First-principles data

hydroxylated cubic bixbyite Y2O3(111) at a bridging OH coverage of 3.1 per nm², band of the bend of OH bonded to three Y (the lower in wavenumber of 2 such; 2 modes per cell) at the reacting site before the step O-H* + MoO2Cl2 → O-MoO2Cl* + HCl, 1.9 nm² cell / r2SCAN+rVV10 (remark: such values missed their lab check in r2SCAN+rVV10) / harmonic wavenumber (intensity-weighted mean) 512 cm-1 / harmonic wavenumber with D in place of H 377 cm-1
amorphous Ga-Zn-O with Ga:Zn = 1:2, Zn atom (bonded to 4 O at 1.91 to 2.06 Å) (the 2nd highest in coupling of 3 such), defect-free, quenched sample 4 / r2SCAN (remark: such values missed their lab check; a learned potential made the glass) / quadrupole coupling C_Q of ⁶⁷Zn -13.7 MHz / field-gradient asymmetry η 0.72
HfO2 [Pca21], Ta on Hf's site next to interstitial H, in its lowest form at each charge / r2SCAN (remark: the pair may not be bound; not checked against measurements) / lowest principal value of the elastic dipole (positive if it expands the crystal) (charge +2, Fermi level at the valence band top) -8.1 eV / middle principal value of the elastic dipole (positive if it expands the crystal) (charge +2, Fermi level at the valence band top) -1.2 eV / highest principal value of the elastic dipole (positive if it expands the crystal) (charge +2, Fermi level at the valence band top) 3.5 eV
zinc-blende gallium monoarsenide, Ta_i center, charge +1, spin 1, about C3v symmetry, nucleus: Ga with 4 As at 2.44 to 2.45 Å, 4.7 Å from the atom with the most spin, mean of 6 alike / HSE06 (remark: the isotropic part lacks core polarization) / principal ⁶⁹Ga hyperfine value (smallest in size) 19.2 MHz / principal ⁶⁹Ga hyperfine value (middle in size) 19.4 MHz / principal ⁶⁹Ga hyperfine value (largest in size) 22.2 MHz
amorphous In-Ga-O with In:Ga = 3:1, O atom (neighbours Ga at 1.87 Å (which has 4 O), Ga at 1.92 Å (4 O), In at 2.33 Å (6 O), In at 2.34 Å (5 O); 2.58 Å from the defect) at an O vacancy (charge +2; the missing O was bonded to 2 In and 2 Ga; nearest metals Ga at 2.2 Å, Ga at 2.3 Å, In at 2.3 Å, In at 2.4 Å and Ga at 3.6 Å), 1 eV broadening, energy scale calibrated to ZnO's measured peak / r2SCAN with half a core hole (remark: such values missed their lab check; a learned potential made the glass) / onset of the O K-edge absorption (where the cross-section reaches 0.25 Mb) 532.36 eV / centroid of the O K-edge absorption (over 528 to 548 eV) 538.98 eV / peak energy of the O K-edge absorption (1st of 3 peaks) 534.4 eV / peak energy of the O K-edge absorption (2nd of 3 peaks) 540.9 eV / peak energy of the O K-edge absorption (3rd of 3 peaks) 546.8 eV
Si(100)-(2×1), with one F on each dimer atom, one impact of a neutral 25 eV Kr atom, incident along the normal, on a line that passes 1.31 Å from Si 2.5 Å below the top and 0.63 Å from Si 3.9 Å below the top, slab at 0 K / PBEsol on r2SCAN geometries (remark: not checked against measurements; one trajectory, not a mean) / lasting energy change (of the relaxed slab holding the Kr and whatever left it, at rest, over the untouched slab and the free projectile) 5.56 eV
w-aluminium nitride, Mg_Al-Mg_Al, charge 0, spin 1, about Cs symmetry, nucleus: Mg with 4 N at 1.97 to 2.29 Å, part of the defect, 2.02 Å from the atom with the most spin / DD-PBE0 on HSE06 geometries (remark: the isotropic part lacks core polarization) / isotropic ²⁵Mg hyperfine coupling a 6.59 MHz / axial ²⁵Mg hyperfine coupling b (A∥ = a + 2b) -0.84 MHz
bare Ir(111) surface, reaction Et* → CH2=CH2* + H* (ligand's decomposition on a metal; following C2H6 → Et* + H), 1.02 nm² cell / RPBE//r2SCAN+rVV10 (remark: not checked against measurements) / reaction energy 0.19 eV / reaction energy (to the product, at the best site found) -0.02 eV
β-Si3N4(0001) with OH and NH coverages of 6.0 and 6.0 nm⁻², band of the Si-O stretch of OH bonded to Si (one mode per cell) at the reacting site after the step O-H* + SiMe3(NMe2) → O-SiMe3* + HNMe2, 1.5 nm² cell / r2SCAN+rVV10 (remark: the product may have lower forms) / mean length of the stretching bonds 1.634 Å / Cartesian force constant between the bond's two atoms (along the bond) 25.6 eV/Å²
O interstitial near the amorphous HfO2/amorphous In2O3 interface, 2.3 Å into the amorphous In2O3 from interface 2, bonded to 1 In + 1 O at charge +2, bonded to 3 In at charge -2, Fermi level at the VBM of amorphous In2O3, against O2 molecules / r2SCAN (remark: one site in one model; the defect moves or rebonds away from this site; not converged with the cell's size; its depth differs with its charge; not checked against measurements) / formation energy (charge -1) 2.31 eV / formation energy (charge -2) 3.45 eV
wurtzite AlN with Y on 25% of the cation sites, with the dopants confined to every second basal plane, stress-free, Al36Y12N48 cell, uniform polarization reversal through the layered hexagonal structure / r2SCAN+rVV10 / spontaneous polarization (half the charge switched along c) 116.9 μC/cm² / mean travel of the anions relative to the cations 1.200 Å / effective charge of an anion over its travel -2.94 e
ScAl [#221], freestanding 0.51-nm-thick (100)-oriented thin film, 3 atomic layers, both faces Al-terminated / r2SCAN / relaxed interlayer spacing (layers 1 and 2 from the top) 1.571 Å / relaxed interlayer spacing (layers 2 and 3 from the top) 1.571 Å
reaction Rh(acac)(cod)* → Rh(acac)* + cod* on Rh(111) precovered with 7.6 O per nm², 1.57 nm² cell, acac: acetylacetonate, cod: 1,5-cyclooctadiene / optB88-vdW//rev-vdW-DF2 (remark: the same calculation in rev-vdW-DF2 missed its lab check on clean surfaces' barriers; the layer has a lower arrangement that the search missed; the layer rearranges into a higher form than its reference, and a lower one may exist; the search may have missed a lower arrangement of the layer; only an estimate, as no saddle converged) / energy of the transition state relative to the gas-phase reactant -0.67 eV
regular C-C bond with added N near the interface of SiO2 on the polar faces of 4H-SiC (model 4), 1.1 Å into the 4H-SiC from interface 1, the Si face, (0001), of 4H-SiC against SiO2 / HISS (remark: one site in one model; the defect moves or rebonds away from this site; not checked against measurements) / binding energy (positive if bound) relative to a free N atom (charge +2 before and after) 4.71 eV / binding energy (positive if bound) relative to a free N atom (charge -1 before and after) 5.04 eV / binding energy (positive if bound) relative to a free N atom (Fermi level at the CBM of 4H-SiC) 4.04 eV
pristine Cu(110), surface Cu atom (bonded to 7 Cu, and to O of the adsorbate; 0.1 Å above the adsorbate-free surface's top heavy atom; one of 2 alike) beside the adsorbed product of the step H2O → OH* + H* (H2O dissociates at a bond to H), coverage 0.93 per nm² / RPBE ΔSCF on r2SCAN+rVV10 geometries (remark: the product may have lower forms) / core-level Cu 2p3/2 binding energy (from the Fermi level, calibrated to one measured line) 932.20 eV / core-level Cu 2p3/2 binding-energy shift (relative to the substrate's own line) -0.61 eV
amorphous In-Zn-O with In:Zn = 2:1, In atom (bonded to 5 O; 3.63 Å from the defect) at an O vacancy (charge +2; the missing O was bonded to 4 In and 1 Zn; nearest metals In at 2.3 Å, In at 2.3 Å, Zn at 2.4 Å, In at 2.4 Å and In at 2.5 Å) / r2SCAN (remark: not checked against measurements; a learned potential made the glass; without the cell's charged background, about 0.2 eV higher per unit of positive charge; with the core hole its sign may differ) / initial-state In 1s binding-energy shift (relative to its element's mean in the defect-free film) -0.04 eV / initial-state In 1s binding-energy shift (relative to the same atom without the defect) 0.03 eV
the aqueous cleavage of the Si-O bond of Si(OSiH3)2(OH)-OH (a cluster model of SiO2) by HO2⁻ (keeping its O-O bond), 3 further explicit waters, etchant at 1 mol/L, associative path / ωB97M-V/C-PCM//B3LYP-D4 (remark: this method missed its lab check) / Gibbs energy barrier at 25 °C (largest rise from the reactants or any minimum reached first) 69.2 kJ/mol / log10 of the Eyring rate per bond in s⁻¹ (25 °C, 1 mol/L of etchant) 0.7
gas-phase dissociative ionization e⁻ + SiH(NMe2)3 → SiH(NMe2)2 + NMe2⁺ (rearranged) + 2 e⁻ / PBE0-D3(BJ)//ωB97X-D3(BJ) (remark: not checked against measurements) / thermochemical threshold energy at 0 K 9.79 eV
α-quartz SiO2 [P3221], Hf on Si's site next to interstitial Na, charge +1, atom: Na with 6 O at 2.23 to 2.48 Å and 2 Si at 2.81 to 2.87 Å, part of the defect / PBEsol ΔSCF on r2SCAN geometries (remark: such values missed their lab check, which had only other elements) / core-level Na 1s binding-energy shift (relative to interstitial Na at charge +1) -0.01 eV
fourth transition state in the aqueous cleavage of the Si-N bond of SiF3-NHBH2 (a cluster model of SiBN) by acid hydrolysis with H3O⁺, 3 further explicit waters, etchant at 1 mol/L, associative path; at this point: Si-N breaks and H transfer / ωB97M-V/SMD//B3LYP-D4 / Si-N Wiberg bond order (bond to the leaving group) 0.06 / intrinsic atomic orbital charge on the central Si 2.07 e / intrinsic atomic orbital charge on the leaving N -0.78 e
HfZrO4 [Pc], La on Zr's site next to Sr on Hf's site, an ordered alloy, in its lowest form at each charge / HSE06 (remark: the pair may not be bound; not checked against measurements) / lowest principal value of the elastic dipole (positive if it expands the crystal) (charge -3, Fermi level at the valence band top) 29.6 eV / middle principal value of the elastic dipole (positive if it expands the crystal) (charge -3, Fermi level at the valence band top) 40.0 eV / highest principal value of the elastic dipole (positive if it expands the crystal) (charge -3, Fermi level at the valence band top) 54.0 eV
HfF4(-111), reaction Hf(OCH3)3* + F* + Si(CH3)3(OCH3)(g) → Hf(OCH3)4* + SiF(CH3)3(g) at a top Hf atom (originally bonded to 6 F), 1.78 nm² cell / r2SCAN+rVV10 (remark: not checked against measurements; a state may be metastable) / reaction energy of the ligand's uptake -0.09 eV
amorphous 5:1:6 indium-gallium-zinc oxide, O atom (bonded to 4 Zn; 3.86 Å from the defect) at an O vacancy (charge 0; the missing O was bonded to 1 In, 1 Ga and 2 Zn; nearest metals Ga at 1.4 Å, Zn at 1.6 Å, Zn at 1.7 Å, In at 2.7 Å and Zn at 3.3 Å) / r2SCAN (remark: not checked against measurements; a learned potential made the glass; with the core hole its sign may differ) / initial-state O 1s binding-energy shift (relative to its element's mean in the defect-free film) 0.57 eV / initial-state O 1s binding-energy shift (relative to the same atom without the defect) -0.04 eV
wurtzite GaN [P63mc], Cd on Ga's site next to Zn on Ga's site, charge 0, spin 1, about C1 symmetry, nucleus: Cd with 4 N at 2.12 to 2.23 Å, part of the defect, 2.17 Å from the atom with the most spin / HSE06 (remark: the isotropic part lacks core polarization) / principal ¹¹¹Cd hyperfine value (smallest in size) 363 MHz / principal ¹¹¹Cd hyperfine value (middle in size) 391 MHz / principal ¹¹¹Cd hyperfine value (largest in size) 437 MHz